Task: estimate the LAK on r²SCAN geometries result for an O atom (bonded to 2 In and 2 Ga; 3.91 Å from the defect) at interstitial H (charge -1; as H on metal; nearest metals Ga at 1.6 Å, In at 2.9 Å, Zn at 2.9 Å, In at 3.1 Å and Zn at 3.1 Å) in low-density non-crystalline InGaZnO4 (mass density 4.75 g/cm³) (remark: such values missed their lab check; a learned potential made the glass; the structure isn't a minimum in HSE06; usually not the lowest form at this charge; includes a lasting rearrangement of the glass).
Answer: C_Q (e²qQ/h) of ¹⁷O -3.42 MHz

Q: What does RPBE//r²SCAN+rVV10 give for the reaction O-MoOCl3* + NH3 → O-MoOCl2(NH2)* + HCl (co-reactant's ligand exchange; following O-H* + MoOCl4 → O-MoOCl3* + HCl; the grafted Mo is bonded to one O of the surface) on SiO2(101) surface (α-cristobalite) bearing 4.9 OH/nm² as single silanols (1.63 nm² surface cell) (remark: r2SCAN+rVV10 missed its lab check on barriers; no saddle was found)?
A: The activation barrier from the adsorbed state is 1.18 eV.

Q: What does PBEsol ΔSCF on r²SCAN+rVV10 geometries give for a Si atom (bonded to 3 H, and to O of the surface) of intact adsorbed SiH4 on monoclinic HfO2(-111) hydroxylated to 2.3 bridged and 2.3 terminal OH groups/nm² (adsorbed at a surface density of 0.76 × 10¹⁴ per cm²) (remark: its lab check passed, but had no case like this)?
A: The Si 2p3/2 binding energy (referenced to the vacuum level of the adsorbate-free surface, calibrated to one measured line) is 105.87 eV.